First-principles data

GaN (P63mc) with Cd on 2.08% of the Ga sites (9.2×10²⁰ cm⁻³), periodic array of neutral dopants, at the undoped r2SCAN lattice, site symmetry 3m / r²SCAN (remark: not checked against measurements) / average first-shell distance around cadmium 2.166 Å / min. NN distance of Cd 2.162 Å / maximum Cd–ligand bond length 2.167 Å / Cd off-center displacement 0.01 Å / supercell magnetic moment per dopant atom 0.56 Bohr magnetons / mean NN distance d_NN of the replaced atom (undoped host) 1.948 Å
the gas-phase dissociative electron attachment e⁻ + IrOI2 → IrI2 + O⁻ / r2SCAN-D4//ωB97X-D3(BJ) (remark: not checked against measurements) / reaction threshold energy from thermochemistry at 0 K 3.27 eV
V_O + H near the interface of a-HfO₂ on a-InGaZn₄O₇, 2.7 Å deep in a-InGaZn₄O₇, measured from interface 1 / r²SCAN (remark: one site in one model; not checked against measurements) / binding energy with respect to atomic H (positive = exothermic binding), q = +1 → +1 3.30 eV
Hf-substituted perovskite SrTiO₃ (1 Hf on Ti sites per 4 formula units), (001) layer biaxially strained by 0%, P1 space group, pseudocubic a axis no longer than b / LDA (remark: not checked against measurements; for one orientation of the dopants; its symmetry isn't settled) / a-axis length 3.903 Å / lattice constant b 3.903 Å / c-axis lattice constant 3.926 Å / V per formula unit 59.80 Å^3 / mean bridging-anion bond angle between neighbouring octahedra 166.1 deg / maximum absolute deviation of the lattice angles α, β, γ from 90° 0.2 deg